Calculated properties

monoclinic silver tellurite (Ag2TeO3) (space group P21/c, #14), (001)-oriented surface, 3.6 Å film
functional: HSE06 hybrid DFT
conduction band minimum below the vacuum level: 2.19 eV

orthorhombic AlGa2N3 (100) (space group Cmc21, #36), 9.5 Å film
functional: r2SCAN meta-GGA
conduction band minimum below the vacuum level: 3.46 eV

monoclinic LiMnF4 (010) (space group P21/c, #14), 7.0 Å film
functional: HSEsol
conduction band minimum below the vacuum level: 5.13 eV

monoclinic VPtSSe3 (space group Cm, #8), 2D sheet, 2 layers
functional: r²SCAN+D3(BJ)
remark: doubtful
conduction band minimum below the vacuum level: 4.93 eV

Al2TeSe4 (space group I4/m), (101) surface, 9.7 Å film
functional: DFT-LDA
conduction band minimum below the vacuum level: 4.39 eV

monoclinic KNaZnO2 (010) (space group C2/c, #15), 9.6 Å film
functional: HSE06 hybrid DFT
conduction band minimum below the vacuum level: 0.90 eV

rhombohedral InSbTe2 (10-10) (space group R-3m, #166), 7.7 Å film
functional: HISS
conduction band minimum below the vacuum level: 4.03 eV

BaMgBiH (space group P4/nmm), (100) surface, 4.7 Å film
functional: r²SCAN+D3(BJ)
conduction band minimum below the vacuum level: 1.74 eV

trigonal HfTi2SiC4 (11-20) (space group P3m1, #156), 8.4 Å film
functional: HISS
conduction band minimum below the vacuum level: 2.68 eV

CsCaInBr6 (space group P312), (11-20) surface, 14.4 Å film
functional: r2SCAN meta-GGA
conduction band minimum below the vacuum level: 4.13 eV

monoclinic PdGeSe4 (space group P2/m, #10), 2D sheet, 1 layer
functional: r²SCAN+D3(BJ)
conduction band minimum below the vacuum level: 5.23 eV

rhombohedral Ga5N2P2Sb (11-20) (space group R3m, #160), 7.3 Å film
functional: r2SCAN meta-GGA
conduction band minimum below the vacuum level: 4.32 eV

orthorhombic Lu2ZrO5 (001) (space group Cmcm, #63), 5.4 Å film
functional: HSE06 hybrid DFT
conduction band minimum below the vacuum level: 1.27 eV

Sn3S4Se2, 2D sheet
functional: SCAN
conduction band minimum below the vacuum level: 5.21 eV

monoclinic Pb3SnS4 (010) (space group P21/m, #11), 6.2 Å film
functional: DFT-LDA
conduction band minimum below the vacuum level: 4.04 eV

InAlSe3, neutral Se vacancy (next to 1 Al) in a sheet, 45-atom cell
functional: HISS
remark: doubtful
conduction band minimum below the vacuum level: 4.36 eV

LaBrI2, substitutional Se impurity at the Br site in a sheet, 1 in 8
functional: DFT (PBEsol)
conduction band minimum below the vacuum level: 5.65 eV

strontium pyrovanadate (Sr2V2O7), (110)-oriented film, about 12 Å thick (on the ordered crystal's own axes), with S for the outermost O
functional: SOGGA
conduction band minimum below the vacuum level: 3.95 eV

trigonal Zn6Se5Te (10-10) (space group P31m, #157), 12.1 Å film
functional: PBEsol+D3
conduction band minimum below the vacuum level: 3.91 eV

LiSrP (space group P-6m2), (11-20) surface, 6.4 Å film
functional: DFT-LDA
conduction band minimum below the vacuum level: 3.27 eV

Ga6P2As3Sb (space group Cm), (010) surface, 17.9 Å film
functional: DFT (PBEsol)
conduction band minimum below the vacuum level: 3.97 eV

Ba2Se3 (space group P-1), (001) surface, 6.5 Å film
functional: DFT (PBEsol)
conduction band minimum below the vacuum level: 2.22 eV

tetragonal Zr2PtGe2 (100) (space group P4/mbm, #127), 6.5 Å film
functional: optB88-vdW
conduction band minimum below the vacuum level: 3.69 eV

tetragonal Ag2TeI4 (100) (space group I4/m, #87), 16.0 Å film
functional: DFT-LDA
conduction band minimum below the vacuum level: 5.20 eV